Computed values

* gaseous Rh(PF3)2, name: bis(trifluorophosphine)rhodium: ωB97M-V//ωB97X-D3(BJ) contribution of rhodium 4d atomic orbitals to the molecular orbital holding the excess electron in the relaxed anion 71 %, contribution of phosphorus 3p atomic orbitals to the molecular orbital holding the excess electron in the relaxed anion 8 %, contribution of rhodium 5s atomic orbitals to the molecular orbital holding the excess electron in the relaxed anion 8 %, contribution of phosphorus 3s atomic orbitals to the molecular orbital holding the excess electron in the relaxed anion 7 %, √⟨r²⟩ of the excess-electron orbital at the anion's equilibrium structure 1.5 Å
* gaseous RhMe2, name: dimethylrhodium: ωB97M-V//ωB97X-D3(BJ) contribution of rhodium 4d atomic orbitals to the molecular orbital holding the excess electron in the relaxed anion 62 %, contribution of rhodium 5s atomic orbitals to the molecular orbital holding the excess electron in the relaxed anion 29 %, contribution of carbon 2p atomic orbitals to the molecular orbital holding the excess electron in the relaxed anion 7 %, √⟨r²⟩ of the excess-electron orbital at the anion's equilibrium structure 1.6 Å
* gaseous Rh(C5Me5)(C2H4), name: (ethylene)(pentamethylcyclopentadienyl)rhodium: ωB97M-V//ωB97X-D3(BJ) contribution of rhodium 4d atomic orbitals to the molecular orbital holding the excess electron in the relaxed anion 52 %, contribution of carbon 2p atomic orbitals to the molecular orbital holding the excess electron in the relaxed anion 34 %, contribution of hydrogen 1s atomic orbitals to the molecular orbital holding the excess electron in the relaxed anion 5 %, contribution of rhodium 5s atomic orbitals to the molecular orbital holding the excess electron in the relaxed anion 5 %, √⟨r²⟩ of the excess-electron orbital at the anion's equilibrium structure 1.9 Å
* gaseous RhH(OAc)2, name: bis(acetato)hydridorhodium: ωB97M-V//ωB97X-D3(BJ) contribution of rhodium 4d atomic orbitals to the molecular orbital holding the excess electron in the relaxed anion 89 %, contribution of oxygen 2p atomic orbitals to the molecular orbital holding the excess electron in the relaxed anion 8 %, √⟨r²⟩ of the excess-electron orbital at the anion's equilibrium structure 1.2 Å
* gaseous RhCp(C2H4)2, name: (cyclopentadienyl)bis(ethylene)rhodium: ωB97M-V//ωB97X-D3(BJ) (remark: the ion is at best metastable) contribution of rhodium 4d atomic orbitals to the molecular orbital holding the excess electron in the relaxed anion 48 %, contribution of carbon 2p atomic orbitals to the molecular orbital holding the excess electron in the relaxed anion 46 %, √⟨r²⟩ of the excess-electron orbital at the anion's equilibrium structure 2.1 Å
* gaseous Rh(PF3), name: (trifluorophosphine)rhodium: ωB97M-V//ωB97X-D3(BJ) contribution of rhodium 4d atomic orbitals to the molecular orbital holding the excess electron in the relaxed anion 99 %, √⟨r²⟩ of the excess-electron orbital at the anion's equilibrium structure 1.1 Å
* gaseous RhCl2(NH2), name: amidodichlororhodium: ωB97M-V//ωB97X-D3(BJ) contribution of rhodium 4d atomic orbitals to the molecular orbital holding the excess electron in the relaxed anion 78 %, contribution of chlorine 3p atomic orbitals to the molecular orbital holding the excess electron in the relaxed anion 21 %, √⟨r²⟩ of the excess-electron orbital at the anion's equilibrium structure 1.5 Å
* gaseous RhCl2, name: rhodium dichloride: ωB97M-V//ωB97X-D3(BJ) contribution of rhodium 4d atomic orbitals to the molecular orbital holding the excess electron in the relaxed anion 60 %, contribution of rhodium 5s atomic orbitals to the molecular orbital holding the excess electron in the relaxed anion 27 %, contribution of chlorine 3p atomic orbitals to the molecular orbital holding the excess electron in the relaxed anion 11 %, √⟨r²⟩ of the excess-electron orbital at the anion's equilibrium structure 1.5 Å
* gaseous RhCp(PH3), name: (cyclopentadienyl)(phosphine)rhodium: ωB97M-V//ωB97X-D3(BJ) contribution of rhodium 4d atomic orbitals to the molecular orbital holding the excess electron in the relaxed anion 65 %, contribution of carbon 2p atomic orbitals to the molecular orbital holding the excess electron in the relaxed anion 22 %, contribution of hydrogen 1s atomic orbitals to the molecular orbital holding the excess electron in the relaxed anion 5 %, √⟨r²⟩ of the excess-electron orbital at the anion's equilibrium structure 1.8 Å
* gaseous Rh(iPr-amd)(CO), name: carbonyl(N,N'-diisopropylacetamidinato)rhodium: ωB97M-V//ωB97X-D3(BJ) contribution of rhodium 4d atomic orbitals to the molecular orbital holding the excess electron in the relaxed anion 44 %, contribution of rhodium 5s atomic orbitals to the molecular orbital holding the excess electron in the relaxed anion 30 %, contribution of nitrogen 2p atomic orbitals to the molecular orbital holding the excess electron in the relaxed anion 7 %, contribution of carbon 2p atomic orbitals to the molecular orbital holding the excess electron in the relaxed anion 7 %, √⟨r²⟩ of the excess-electron orbital at the anion's equilibrium structure 1.8 Å
* gaseous RhCp(PMe3), name: (cyclopentadienyl)(trimethylphosphine)rhodium: ωB97M-V//ωB97X-D3(BJ) contribution of rhodium 4d atomic orbitals to the molecular orbital holding the excess electron in the relaxed anion 66 %, contribution of carbon 2p atomic orbitals to the molecular orbital holding the excess electron in the relaxed anion 24 %, contribution of phosphorus 3p atomic orbitals to the molecular orbital holding the excess electron in the relaxed anion 4 %, share of the attached electron's orbital in the relaxed anion not accounted for by the isolated atoms' occupied shells 4 %, √⟨r²⟩ of the excess-electron orbital at the anion's equilibrium structure 1.8 Å
* gaseous RhF2, name: rhodium difluoride: ωB97M-V//ωB97X-D3(BJ) contribution of rhodium 4d atomic orbitals to the molecular orbital holding the excess electron in the relaxed anion 54 %, contribution of rhodium 5s atomic orbitals to the molecular orbital holding the excess electron in the relaxed anion 37 %, contribution of fluorine 2p atomic orbitals to the molecular orbital holding the excess electron in the relaxed anion 8 %, √⟨r²⟩ of the excess-electron orbital at the anion's equilibrium structure 1.5 Å